Calculated properties

We ran DFT-r2SCAN on ordered Al-for-Si substitution (1 per 16 Si sites) in Si (No. 227) (cell formula Si15Al, SG F-43m, charge 0, shear plane (111), shear direction [11-2], other σ_ij = 0) and found that its d_min(Si–Al) at peak stress (neighbor pairs of the unstrained lattice) is 2.41 Å, its largest separation of initially neighbouring silicon and aluminum atoms at the highest stress reached is 2.51 Å, its min. Si-Si distance at max. stress (neighbors defined at zero strain) is 2.29 Å and its longest Si–Si bond length at peak stress (bonds as defined in the unstrained crystal) is 2.44 Å.

We ran DFT-r2SCAN on Si substituting for Sc at the Σ11 (113)[1-10] symmetric tilt grain boundary in L12 Al3Sc (solute concentration per unit boundary area: 0.9 nm⁻²) and found that its minimum Si-Al internuclear distance is 2.47 Å, its minimum Si-Sc internuclear distance is 2.73 Å, its net Bader charge of the Si solute atom is -2.15 e and its expansion normal to the boundary relative to the clean boundary is -0.06 Å.

We ran DFT-r2SCAN on Si at the Σ11 (113) symmetric tilt boundary about [1-10] in fcc Al (substitutional (Al replaced), solute loading 7.56 atoms per nm²) and found that its minimum Si-Al internuclear distance is 2.58 Å, its shortest silicon-silicon distance is 2.82 Å and its expansion normal to the boundary relative to the clean boundary is -0.17 Å.